Calculated properties

[hybrid DFT (HSE06)] YAl3N4 (Cm), Ag atom occupying an Al lattice site, ordered alloy, Wyckoff position 2a, coordinated by 4 N at an average distance of 1.96 Å, chemical potentials referenced to the elemental phases (remark: not checked against measurements): energy of defect formation with the Fermi level at the gap centre = 5.20 eV, ground-state defect charge for EF − EV = Eg/2 = -2 e, energy of formation for net charge +4 with the electron chemical potential at the VBM = 3.93 eV, energy of formation for net charge +3 with the electron chemical potential at the VBM = 4.40 eV, energy of formation for net charge 0 with the electron chemical potential at the VBM = 6.74 eV, energy of formation for net charge -1 with the electron chemical potential at the VBM = 7.59 eV
[hybrid DFT (HSE06)] H at an interstitial site in amorphous In-Ge oxide (In:Ge = 5:1 at. ratio), structure 5, 155 atoms per cell (remark: a learned potential made the glass; the activation energy is too high, to judge by measurements on In-Ga-Zn oxides): long-range Em from the lowest-energy site in the +1 charge state = 1.14 eV
[TASK on r2SCAN geometries] GaAlAs2 in the P-4m2 structure with 12.5% C occupancy of the Al sublattice (1.4×10²¹ cm⁻³), ordered alloy, neutral dopants in a periodic supercell, undoped r2SCAN lattice parameters, without SOC (remark: not checked against measurements): C-projected weight of the conduction-band edge = 2.9 %, spin splitting at the bottom of the conduction band (E_minority − E_majority) = 0.050 eV
[r2SCAN+rVV10] short-circuited TaC(111)/Hf0.5Zr0.5O2(001)/TaC(111) capacitor with a polar Pca2_1 film and Ta-terminated electrodes, 8 cation planes thick, ordered alloy, rock-salt TaC strained to fit the film, abrupt single-domain model, polarization counted from cubic fluorite, polarized from bottom to top, with one O moved from the film's outermost layer into the electrode at the top interface, one per 79 Å², neutral cell (remark: this method missed its lab check; an electrode reconstructed; the defect may be spread over several sites): ΔE for O transfer (film → electrode) = 2.68 eV
[hybrid DFT (HSE06)] monoclinic ZrO2, interstitial N, total magnetic moment 1 μB for q = +4 and 0 μB for q = +3, metastable configuration at q = +3 (remark: one charge is never the lowest (negative U); such energies were too low in their lab check): vertical emission energy for radiative capture of an electron by the defect in charge state +4 = 2.58 eV
[PBEsol on rescaled r2SCAN geometries] VSi2 (P6222), P trapped at a vacancy of V, P next to 8 Si and 4 V, one Si atom moved from its own site to a site of V, including the vacancy's formation, P taken from PH3 with release of H2, removed V referred to the pure element (remark: not checked against measurements): E_sol (no ZPE) = 3.74 eV, dissolution energy with r2SCAN zero-point correction = 3.56 eV
[RPBE] Cl diffusion along the Σ9 (114)[1-10] symmetric tilt grain boundary in fcc Rh (remark: the same calculation in r2SCAN missed its lab check): migration barrier of the Cl_Rh–V_Rh complex in the [1-10] direction = 1.44 eV, migration barrier of the Cl_Rh–V_Rh complex in the [22-1] direction = 1.72 eV, Cl interstitial(cy) migration barrier along [1-10] = 0.81 eV
[HSE06 ΔSCF on r2SCAN+rVV10 geometries] pristine β-Si3N4(0001), F atom (bonded to Si of the surface; one of 3 alike) of reacted NF3 (split into N (on N) and 3 × F (on Si)), surface coverage 0.67 nm⁻² (remark: not checked against measurements; the surface is metastable, as it has a lower form; other products may be lower): F 1s core-electron binding energy shift (ΔCEBE) relative to F bound to N in an isolated NF3 molecule = -3.42 eV
[RPBE on r2SCAN geometries] GaN (P6_3mc), primary N recoil, wurtzite, PKA bonded to 4 Ga, 192-atom supercell at 0 K, recoil direction [-0.37 1 -0.63 0.32], 20° from the direction to a bonded neighbor, impact parameter 0.7 Å with the Ga atom 1.8 Å ahead, single trajectory at a PKA energy of 29.7 eV (remark: not checked against measurements): excess energy of the relaxed damaged cell over the undamaged cell = 6.97 eV
[rev-vdW-DF2//r2SCAN+rVV10] NH2 adsorbed on a diamond (111) slab with each outermost C capped by one H, not dissociated, surface concentration 1.14E14 cm-2 (remark: not checked against measurements; at best metastable, as a reacted form is lower in r2SCAN+rVV10): electronic adsorption energy ΔE_ads, exothermic negative = -0.23 eV
[DFT (r2SCAN)] Ni3Si (Pm-3m), mode I cleavage on (111), Cu₃Au-type, interplanar spacing 2.00 Å at the cut, Ni and Si exposed on both fracture surfaces (remark: r2SCAN probably overstates the clean faces' magnetism): decohesion stress at 1.4 Å opening without atomic relaxation = 13.9 GPa, decohesion stress at 1.9 Å opening without atomic relaxation = 7.36 GPa, decohesion stress at 2.6 Å opening without atomic relaxation = 2.38 GPa, decohesion stress at 3.6 Å opening without atomic relaxation = 0.26 GPa
[PBE0-D3(BJ)/SMD//B3LYP-D4] acid hydrolysis of the Ga–O bond in the Ga2O3 cluster model GaF2(H2O)-OGa(OH)2(H2O) by aqueous H3O⁺, with 3 extra water molecules treated explicitly, 1 mol L⁻¹ etchant, via hydrolysis (remark: this method missed its lab check; the metal has fewer neighbors than in many solids, so may react far more easily than its film; the metal may hold too few waters; ωB97M-V's barriers on metals are below measured ones; forms with a further bridge, which can be much lower, were left out): free energy of activation ΔG_act (25 °C, max. rise from reactants or any prior minimum) = 42.6 kJ/mol, per-bond log10 TST rate (rate in s⁻¹) for 1 M etchant at T = 25 °C = 5.3
[r2SCAN+rVV10] hydrogen-passivated Si0.5Ge0.5(100)-2×1 surface with a single H bonded to every dimer atom, etch step (*Ge)GeH3 → *GeH + GeH2(g) (GeH2 leaving; once the site has reacted with 2 H2), 1.22 nm² surface cell (remark: may include the relief of strain in an etched pit; one random arrangement of the alloy): change in outward dipole moment per cell after the reaction step and removal of any gaseous product, relative to the surface before the step = 0.02 e Å
[DD-PBE0 on HSE06 geometries] m-HfO2, Nb atom occupying a Hf lattice site complexed with an O vacancy, charge +2, spin 1/2, on the O site with 3 Hf at a mean 2.08 Å, about C1 symmetry, nucleus: O with 1 Nb at 2.02 Å and 3 Hf at 2.17 to 2.30 Å, 2.02 Å from the atom with the most spin: isotropic hyperfine interaction with the oxygen-17 nucleus = -8.44 MHz, axial component of the ¹⁷O hyperfine tensor, (A∥ − A_iso)/2 = -3.50 MHz, ¹⁷O quadrupole coupling constant = 1.50 MHz, atomic spin population (Voronoi partitioning) = 0.024 electrons
[DFT (r2SCAN)] amorphous In-Zn oxide (In:Zn = 2:1), Zn atom (bonded to 4 O; 3.74 Å from the defect) at an O vacancy (charge +2; the missing O was bonded to 4 In; nearest metals In at 2.4 Å, In at 2.4 Å, In at 2.7 Å, In at 2.9 Å and Zn at 3.6 Å) (remark: such values missed their lab check; a learned potential made the glass): ⁶⁷Zn C_Q = 14.4 MHz, quadrupole asymmetry parameter η = 0.46
[BEEF-vdW on rev-vdW-DF2 geometries] unfunctionalized Cu2O(111), ordered monolayer of the carboxylic acid C8H8O2 (R-COOH → RCOO* + H*, R = benzyl, H* on a surface anion), molecules packed at 3.23 per nm², 1 to a cell (remark: this kind of calculation missed its lab check; such changes were mostly too negative; a non-stoichiometric surface may be more stable; protons moved, so the layer isn't quite the equation's product; includes a rearrangement of the surface): coating-induced work function change Δφ from the vacuum level shift under flat-band conditions = -1.05 eV